* amorphous Ga-Zn mixed oxide with a molar Ga-to-Zn ratio of 2:1, O atom (bonded to 1 Ga and 3 Zn; 3.98 Å from the defect) at interstitial H (charge +1; as a hydroxyl; nearest metals Zn at 2.4 Å, Ga at 2.4 Å, Ga at 2.6 Å, Zn at 2.6 Å and Ga at 2.8 Å): r²SCAN (remark: not checked against measurements; a learned potential made the glass; includes a lasting rearrangement of the glass; without the cell's charged background, about 0.2 eV higher per unit of positive charge; with the core hole its sign may differ) O 1s BE shift (initial state only) vs. mean O BE of the defect-free film 0.03 eV, change in the atom's initial-state O 1s binding energy on introducing the defect -0.04 eV
* a-In–Ga–Zn–O with cation ratio In:Ga:Zn = 10:1:1, O atom (bonded to 2 In and 1 Ga; 2.75 Å from the defect) at interstitial H (charge -1; as H on metal; nearest metals In at 1.7 Å, Zn at 2.2 Å, Ga at 3.0 Å, In at 3.1 Å and In at 3.5 Å): r²SCAN (remark: not checked against measurements; a learned potential made the glass; usually not the lowest form at this charge; includes a lasting rearrangement of the glass; without the cell's charged background, about 0.2 eV higher per unit of positive charge; with the core hole its sign may differ) O 1s BE shift (initial state only) vs. mean O BE of the defect-free film 0.09 eV, change in the atom's initial-state O 1s binding energy on introducing the defect 0.21 eV
* amorphous In-Zn mixed oxide with a molar In-to-Zn ratio of 2:1, O atom (bonded to 3 In; 3.57 Å from the defect) at an O vacancy holding two H (charge +2; as one H on metal and a hydroxyl; the missing O was bonded to 4 In; nearest metals In at 1.9 Å, In at 2.0 Å, In at 2.4 Å, In at 2.6 Å and In at 3.3 Å): r²SCAN (remark: not checked against measurements; a learned potential made the glass; includes a lasting rearrangement of the glass; without the cell's charged background, about 0.2 eV higher per unit of positive charge; with the core hole its sign may differ) O 1s BE shift (initial state only) vs. mean O BE of the defect-free film 0.41 eV, change in the atom's initial-state O 1s binding energy on introducing the defect -0.02 eV
* amorphous In-Ga mixed oxide with a molar In-to-Ga ratio of 1:2, O atom (bonded to 2 In and 1 Ga; 2.80 Å from the defect) at interstitial H (charge -1; as H on metal; nearest metals Ga at 1.5 Å, Ga at 2.8 Å, Ga at 3.0 Å, Ga at 3.3 Å and In at 3.4 Å): r²SCAN (remark: not checked against measurements; a learned potential made the glass; usually not the lowest form at this charge; without the cell's charged background, about 0.2 eV higher per unit of positive charge; with the core hole its sign may differ) O 1s BE shift (initial state only) vs. mean O BE of the defect-free film -0.56 eV, change in the atom's initial-state O 1s binding energy on introducing the defect -0.35 eV
* amorphous In2O3, O atom (bonded to 3 In; 3.36 Å from the defect) at interstitial H (charge +1; as a hydroxyl; nearest metals In at 2.4 Å, In at 2.7 Å, In at 2.8 Å, In at 2.9 Å and In at 3.7 Å): r²SCAN (remark: not checked against measurements; a learned potential made the glass; without the cell's charged background, about 0.2 eV higher per unit of positive charge; with the core hole its sign may differ) O 1s BE shift (initial state only) vs. mean O BE of the defect-free film -0.36 eV, change in the atom's initial-state O 1s binding energy on introducing the defect 0.28 eV
* amorphous In-Ga mixed oxide with a molar In-to-Ga ratio of 2:1, O atom (bonded to 2 In and 1 Ga; to 3 In and 1 Ga without the defect; 1.81 Å from the defect) at interstitial H (charge -1; as a hydroxyl; nearest metals In at 2.4 Å, In at 2.5 Å, In at 2.5 Å, In at 2.9 Å and Ga at 3.2 Å): r²SCAN (remark: not checked against measurements; a learned potential made the glass; it may ionize in a larger cell; metals trap two of the electrons, and in HSE06 such forms are almost never as stable as charge +1; includes a lasting rearrangement of the glass; without the cell's charged background, about 0.2 eV higher per unit of positive charge; with the core hole its sign may differ) O 1s BE shift (initial state only) vs. mean O BE of the defect-free film -0.09 eV, change in the atom's initial-state O 1s binding energy on introducing the defect -0.39 eV
* amorphous In-Ga mixed oxide with a molar In-to-Ga ratio of 1:1, O atom (bonded to 3 Ga; 2.71 Å from the defect) at an O vacancy with one H 3.2 Å away (charge -1; as H on metal; the missing O was bonded to 1 In and 2 Ga; the metals nearest to the vacant site are In at 1.7 Å, Ga at 1.7 Å, Ga at 2.2 Å, Ga at 2.6 Å and Ga at 3.5 Å): r²SCAN (remark: not checked against measurements; a learned potential made the glass; metals trap two of the electrons, and in HSE06 such forms are almost never as stable as charge +1; includes a lasting rearrangement of the glass; without the cell's charged background, about 0.2 eV higher per unit of positive charge; with the core hole its sign may differ) O 1s BE shift (initial state only) vs. mean O BE of the defect-free film 0.08 eV, change in the atom's initial-state O 1s binding energy on introducing the defect 0.24 eV
* a-In–Ga–Zn–O with cation ratio In:Ga:Zn = 3:2:1, O atom (bonded to 3 In; 3.08 Å from the defect) at an O vacancy (charge 0; the missing O was bonded to 4 In; nearest metals In at 1.7 Å, In at 2.1 Å, In at 2.1 Å, In at 2.3 Å and Ga at 3.3 Å): r²SCAN (remark: not checked against measurements; a learned potential made the glass; with the core hole its sign may differ) O 1s BE shift (initial state only) vs. mean O BE of the defect-free film -0.20 eV, change in the atom's initial-state O 1s binding energy on introducing the defect 0.16 eV
* amorphous In-Ga-Zn oxide (In:Ga:Zn = 1:2:1), O atom (bonded to 1 Ga and 2 Zn; 3.99 Å from the defect) at an O vacancy (charge 0; the missing O was bonded to 1 In, 1 Ga and 1 Zn; nearest metals Ga at 1.6 Å, Zn at 1.8 Å, In at 2.5 Å, Zn at 3.2 Å and Ga at 3.3 Å): r²SCAN (remark: not checked against measurements; a learned potential made the glass; with the core hole its sign may differ) O 1s BE shift (initial state only) vs. mean O BE of the defect-free film -0.57 eV, change in the atom's initial-state O 1s binding energy on introducing the defect 0.00 eV
* amorphous Ga-Zn mixed oxide with a molar Ga-to-Zn ratio of 1:1, O atom (bonded to 1 Ga and 3 Zn; 3.44 Å from the defect) at an O vacancy (charge 0; the missing O was bonded to 2 Ga and 1 Zn; nearest metals Ga at 1.4 Å, Zn at 1.9 Å, Ga at 2.0 Å, Ga at 3.3 Å and Ga at 3.4 Å): r²SCAN (remark: not checked against measurements; a learned potential made the glass; with the core hole its sign may differ) O 1s BE shift (initial state only) vs. mean O BE of the defect-free film 0.24 eV, change in the atom's initial-state O 1s binding energy on introducing the defect -0.33 eV
* amorphous In-Ga-Zn oxide (In:Ga:Zn = 5:1:6), O atom (bonded to 1 In and 3 Zn; to 1 In and 2 Zn without the defect; 3.93 Å from the defect) at interstitial H (charge +1; as a hydroxyl; nearest metals Zn at 2.2 Å, In at 2.5 Å, Zn at 2.5 Å, In at 2.5 Å and In at 2.6 Å): r²SCAN (remark: not checked against measurements; a learned potential made the glass; without the cell's charged background, about 0.2 eV higher per unit of positive charge; with the core hole its sign may differ) O 1s BE shift (initial state only) vs. mean O BE of the defect-free film -0.09 eV, change in the atom's initial-state O 1s binding energy on introducing the defect 0.33 eV
* amorphous Ga-Zn oxide (Ga:Zn = 5:1), O atom (bonded to 3 Ga; 2.96 Å from the defect) at an O vacancy holding one H (charge +1; as H on metal; the missing O was bonded to 2 Ga and 1 Zn; nearest metals Ga at 1.6 Å, Zn at 2.3 Å, Ga at 2.8 Å, Ga at 2.8 Å and Ga at 3.2 Å): r²SCAN (remark: not checked against measurements; a learned potential made the glass; without the cell's charged background, about 0.2 eV higher per unit of positive charge; with the core hole its sign may differ) O 1s BE shift (initial state only) vs. mean O BE of the defect-free film -0.29 eV, change in the atom's initial-state O 1s binding energy on introducing the defect 0.02 eV
* a-In–Ga–Zn–O with cation ratio In:Ga:Zn = 2:1:1, O atom (neighbours Ga at 1.89 Å (which has 4 O), In at 2.14 Å (5 O), In at 2.15 Å (5 O); 2.33 Å from the defect) at an O vacancy with one H 3.7 Å away (charge -1; as H on metal; the missing O was bonded to 1 In, 1 Ga and 1 Zn; the metals nearest to the vacant site are In at 2.2 Å, In at 2.6 Å, Ga at 3.3 Å, Zn at 3.6 Å and Ga at 3.8 Å): r²SCAN (remark: not checked against measurements; a learned potential made the glass; it may ionize in a larger cell; metals trap two of the electrons, and in HSE06 such forms are almost never as stable as charge +1; includes a lasting rearrangement of the glass; without the cell's charged background, about 0.2 eV higher per unit of positive charge; with the core hole its sign may differ) O 1s BE shift (initial state only) vs. mean O BE of the defect-free film 0.33 eV, change in the atom's initial-state O 1s binding energy on introducing the defect 0.87 eV
* amorphous Ga2O3, O atom (bonded to 3 Ga; 2.92 Å from the defect) at interstitial H (charge +1; as a hydroxyl; nearest metals Ga at 2.4 Å, Ga at 2.5 Å, Ga at 3.0 Å, Ga at 3.1 Å and Ga at 3.2 Å): r²SCAN (remark: not checked against measurements; a learned potential made the glass; without the cell's charged background, about 0.2 eV higher per unit of positive charge; with the core hole its sign may differ) O 1s BE shift (initial state only) vs. mean O BE of the defect-free film -0.15 eV, change in the atom's initial-state O 1s binding energy on introducing the defect 0.40 eV
* amorphous Ga-Zn mixed oxide with a molar Ga-to-Zn ratio of 1:2, O atom (bonded to 1 Ga and 3 Zn; 3.63 Å from the defect) at interstitial H (charge -1; as a hydroxyl; nearest metals Zn at 2.5 Å, Zn at 2.6 Å, Ga at 2.7 Å, Zn at 2.7 Å and Ga at 2.7 Å): r²SCAN (remark: not checked against measurements; a learned potential made the glass; metals trap two of the electrons, and in HSE06 such forms are almost never as stable as charge +1; includes a lasting rearrangement of the glass; without the cell's charged background, about 0.2 eV higher per unit of positive charge; with the core hole its sign may differ) O 1s BE shift (initial state only) vs. mean O BE of the defect-free film 0.49 eV, change in the atom's initial-state O 1s binding energy on introducing the defect 0.06 eV
* amorphous In-Zn mixed oxide with a molar In-to-Zn ratio of 1:3, O atom (bonded to 2 In and 2 Zn; 3.24 Å from the defect) at an O vacancy holding two H (charge +2; as one H on metal and a hydroxyl; the missing O was bonded to 3 In and 1 Zn; nearest metals Zn at 1.7 Å, In at 2.0 Å, In at 2.6 Å, In at 3.0 Å and In at 3.6 Å): r²SCAN (remark: not checked against measurements; a learned potential made the glass; without the cell's charged background, about 0.2 eV higher per unit of positive charge; with the core hole its sign may differ) O 1s BE shift (initial state only) vs. mean O BE of the defect-free film -0.10 eV, change in the atom's initial-state O 1s binding energy on introducing the defect 0.06 eV
* amorphous In-Zn mixed oxide with a molar In-to-Zn ratio of 1:2, O atom (bonded to 2 In and 2 Zn; 3.39 Å from the defect) at an O vacancy holding one H (charge -1; as H on metal; the missing O was bonded to 4 Zn; nearest metals Zn at 1.7 Å, Zn at 1.7 Å, Zn at 1.9 Å, Zn at 2.3 Å and Zn at 3.2 Å): r²SCAN (remark: not checked against measurements; a learned potential made the glass; it may ionize in a larger cell; metals trap two of the electrons, and in HSE06 such forms are almost never as stable as charge +1; without the cell's charged background, about 0.2 eV higher per unit of positive charge; with the core hole its sign may differ) O 1s BE shift (initial state only) vs. mean O BE of the defect-free film -0.01 eV, change in the atom's initial-state O 1s binding energy on introducing the defect -0.01 eV
* a-In–Ga–Zn–O with cation ratio In:Ga:Zn = 2:3:1, O atom (bonded to 1 In, 2 Ga and 1 Zn; 2.41 Å from the defect) at an O vacancy holding two H (charge 0; as two H on metals; the missing O was bonded to 1 In and 2 Ga; nearest metals Ga at 1.8 Å, In at 2.2 Å, Ga at 2.4 Å, Ga at 3.4 Å and Ga at 3.8 Å): r²SCAN (remark: not checked against measurements; a learned potential made the glass; with the core hole its sign may differ) O 1s BE shift (initial state only) vs. mean O BE of the defect-free film 1.41 eV, change in the atom's initial-state O 1s binding energy on introducing the defect 0.32 eV
* a-In–Ga–Zn–O with cation ratio In:Ga:Zn = 1:4:1, O atom (bonded to 1 In and 2 Ga; 3.27 Å from the defect) at an O vacancy (charge 0; the missing O was bonded to 1 In, 1 Ga and 2 Zn; nearest metals Zn at 1.7 Å, In at 1.7 Å, Zn at 1.8 Å, Ga at 2.4 Å and Ga at 3.6 Å): r²SCAN (remark: not checked against measurements; a learned potential made the glass; with the core hole its sign may differ) O 1s BE shift (initial state only) vs. mean O BE of the defect-free film 0.06 eV, change in the atom's initial-state O 1s binding energy on introducing the defect -0.06 eV
* a-In–Ga–Zn–O with cation ratio In:Ga:Zn = 1:3:6, O atom (bonded to 1 In, 1 Ga and 1 Zn; to 1 In, 2 Ga and 1 Zn without the defect; 3.02 Å from the defect) at interstitial H (charge +1; as a hydroxyl; nearest metals Zn at 2.4 Å, Zn at 2.4 Å, Zn at 2.5 Å, Ga at 2.6 Å and Zn at 2.6 Å): r²SCAN (remark: not checked against measurements; a learned potential made the glass; without the cell's charged background, about 0.2 eV higher per unit of positive charge; with the core hole its sign may differ) O 1s BE shift (initial state only) vs. mean O BE of the defect-free film -0.17 eV, change in the atom's initial-state O 1s binding energy on introducing the defect -0.81 eV
* amorphous Ga-Zn oxide (Ga:Zn = 1:5), O atom (bonded to 1 Ga and 2 Zn; 2.98 Å from the defect) at an O vacancy (charge 0; the missing O was bonded to 1 Ga and 2 Zn; nearest metals Zn at 1.6 Å, Zn at 1.6 Å, Ga at 1.6 Å, Zn at 3.2 Å and Zn at 3.4 Å): r²SCAN (remark: not checked against measurements; a learned potential made the glass; with the core hole its sign may differ) O 1s BE shift (initial state only) vs. mean O BE of the defect-free film -0.40 eV, change in the atom's initial-state O 1s binding energy on introducing the defect 0.06 eV
* amorphous In-Ga-Zn oxide (In:Ga:Zn = 1:1:4), O atom (bonded to 2 In and 2 Zn; 2.65 Å from the defect) at an O vacancy with one H 3.6 Å away (charge -1; as H on metal; the missing O was bonded to 2 In and 2 Zn; the metals nearest to the vacant site are In at 1.8 Å, In at 2.1 Å, Zn at 2.3 Å, Zn at 2.4 Å and In at 3.5 Å): r²SCAN (remark: not checked against measurements; a learned potential made the glass; it may ionize in a larger cell; metals trap two of the electrons, and in HSE06 such forms are almost never as stable as charge +1; without the cell's charged background, about 0.2 eV higher per unit of positive charge; with the core hole its sign may differ) O 1s BE shift (initial state only) vs. mean O BE of the defect-free film -0.42 eV, change in the atom's initial-state O 1s binding energy on introducing the defect -0.41 eV
* amorphous In-Ga oxide (In:Ga = 1:5), O atom (bonded to 3 Ga; 3.43 Å from the defect) at interstitial H (charge -1; as a hydroxyl; nearest metals Ga at 2.6 Å, In at 2.7 Å, Ga at 2.8 Å, Ga at 3.1 Å and Ga at 3.2 Å): r²SCAN (remark: not checked against measurements; a learned potential made the glass; metals trap two of the electrons, and in HSE06 such forms are almost never as stable as charge +1; includes a lasting rearrangement of the glass; without the cell's charged background, about 0.2 eV higher per unit of positive charge; with the core hole its sign may differ) O 1s BE shift (initial state only) vs. mean O BE of the defect-free film 0.36 eV, change in the atom's initial-state O 1s binding energy on introducing the defect 0.08 eV
* amorphous In-Zn mixed oxide with a molar In-to-Zn ratio of 1:1, O atom (bonded to 3 In and 1 Zn; to 2 In and 1 Zn without the defect; 3.82 Å from the defect) at an O vacancy (charge 0; the missing O was bonded to 1 In and 3 Zn; nearest metals In at 1.9 Å, Zn at 2.0 Å, Zn at 2.3 Å, Zn at 2.4 Å and In at 2.9 Å): r²SCAN (remark: not checked against measurements; a learned potential made the glass; it may ionize in a larger cell; with the core hole its sign may differ) O 1s BE shift (initial state only) vs. mean O BE of the defect-free film 0.16 eV, change in the atom's initial-state O 1s binding energy on introducing the defect 0.08 eV
* a-In–Ga–Zn–O with cation ratio In:Ga:Zn = 2:1:3, O atom (bonded to 1 In and 3 Zn; 3.80 Å from the defect) at interstitial H (charge -1; as a hydroxyl; nearest metals Ga at 2.3 Å, Zn at 2.6 Å, Ga at 2.6 Å, In at 2.8 Å and In at 2.8 Å): r²SCAN (remark: not checked against measurements; a learned potential made the glass; metals trap two of the electrons, and in HSE06 such forms are almost never as stable as charge +1; includes a lasting rearrangement of the glass; without the cell's charged background, about 0.2 eV higher per unit of positive charge; with the core hole its sign may differ) O 1s BE shift (initial state only) vs. mean O BE of the defect-free film -0.12 eV, change in the atom's initial-state O 1s binding energy on introducing the defect -0.05 eV
* amorphous In-Zn oxide (In:Zn = 5:1), O atom (bonded to 4 In; 3.61 Å from the defect) at an O vacancy holding two H (charge +2; as one H on metal and a hydroxyl; the missing O was bonded to 2 In and 1 Zn; nearest metals Zn at 1.9 Å, In at 2.3 Å, In at 2.5 Å, Zn at 2.7 Å and In at 3.4 Å): r²SCAN (remark: not checked against measurements; a learned potential made the glass; without the cell's charged background, about 0.2 eV higher per unit of positive charge; with the core hole its sign may differ) O 1s BE shift (initial state only) vs. mean O BE of the defect-free film 0.28 eV, change in the atom's initial-state O 1s binding energy on introducing the defect -0.08 eV
* a-In–Ga–Zn–O with cation ratio In:Ga:Zn = 3:1:1, O atom (bonded to 3 In; 3.75 Å from the defect) at an O vacancy (charge 0; the missing O was bonded to 4 In; nearest metals In at 1.8 Å, In at 2.1 Å, In at 2.4 Å, In at 2.6 Å and In at 3.8 Å): r²SCAN (remark: not checked against measurements; a learned potential made the glass; with the core hole its sign may differ) O 1s BE shift (initial state only) vs. mean O BE of the defect-free film -0.08 eV, change in the atom's initial-state O 1s binding energy on introducing the defect -0.02 eV
* amorphous In-Ga-Zn oxide (In:Ga:Zn = 4:1:1), O atom (neighbours Ga at 1.88 Å (which has 4 O), In at 2.20 Å (5 O), In at 2.22 Å (6 O), In at 2.32 Å (6 O)), defect-free, quenched sample 7: r²SCAN (remark: not checked against measurements; a learned potential made the glass) O 1s BE shift (initial state only) vs. mean O BE of the defect-free film 0.33 eV
* a-In–Ga–Zn–O with cation ratio In:Ga:Zn = 5:1:3, O atom (bonded to 3 In and 1 Ga; 3.96 Å from the defect) at an O vacancy with one H 2.5 Å away (charge -1; as H on metal; the missing O was bonded to 3 In and 1 Zn; the metals nearest to the vacant site are In at 1.6 Å, In at 1.8 Å, Zn at 2.7 Å, In at 2.7 Å and In at 3.3 Å): r²SCAN (remark: not checked against measurements; a learned potential made the glass; metals trap two of the electrons, and in HSE06 such forms are almost never as stable as charge +1; without the cell's charged background, about 0.2 eV higher per unit of positive charge; with the core hole its sign may differ) O 1s BE shift (initial state only) vs. mean O BE of the defect-free film 0.03 eV, change in the atom's initial-state O 1s binding energy on introducing the defect 0.00 eV
* a-In–Ga–Zn–O with cation ratio In:Ga:Zn = 1:1:2, O atom (bonded to 1 Ga and 2 Zn; 3.65 Å from the defect) at an O vacancy holding two H (charge +2; as one H on metal and a hydroxyl; the missing O was bonded to 1 Ga and 2 Zn; nearest metals Ga at 1.9 Å, Zn at 2.0 Å, Zn at 2.5 Å, Ga at 3.3 Å and Zn at 3.4 Å): r²SCAN (remark: not checked against measurements; a learned potential made the glass; without the cell's charged background, about 0.2 eV higher per unit of positive charge; with the core hole its sign may differ) O 1s BE shift (initial state only) vs. mean O BE of the defect-free film -0.16 eV, change in the atom's initial-state O 1s binding energy on introducing the defect 0.17 eV
* amorphous In-Ga mixed oxide with a molar In-to-Ga ratio of 3:1, O atom (bonded to 3 In; 3.92 Å from the defect) at interstitial H (charge -1; as H on metal; nearest metals In at 1.8 Å, In at 1.9 Å, In at 2.9 Å, In at 3.2 Å and In at 3.3 Å): r²SCAN (remark: not checked against measurements; a learned potential made the glass; usually not the lowest form at this charge; without the cell's charged background, about 0.2 eV higher per unit of positive charge; with the core hole its sign may differ) O 1s BE shift (initial state only) vs. mean O BE of the defect-free film -0.28 eV, change in the atom's initial-state O 1s binding energy on introducing the defect 0.04 eV
* a-In–Ga–Zn–O with cation ratio In:Ga:Zn = 4:2:3, interstitial H (charge -1; with two electrons trapped on metals): r²SCAN (remark: not checked against measurements; a learned potential made the glass; without the cell's charged background, about 0.2 eV higher per unit of positive charge; with the core hole its sign may differ; most sites may ionize in a larger cell; some sites include a lasting rearrangement of the glass; most sites are probably less stable than at charge +1) mean of 24 per-site averages of the initial-state O 1s XPS binding energy shift for non-hydroxyl oxygen within 4 Å of the defect, with respect to the same atoms in its absence -0.08 eV, defect-induced change in the average initial-state 1s binding energy of the same non-hydroxyl oxygen atoms within 4 Å of the defect (minimum across 24 sites) -0.22 eV, initial-state chemical shift of the O 1s binding energy (average for O up to 4 Å from the defect, OH groups excluded, relative to their own defect-free values, upper end of the range over 24 sites) 0.13 eV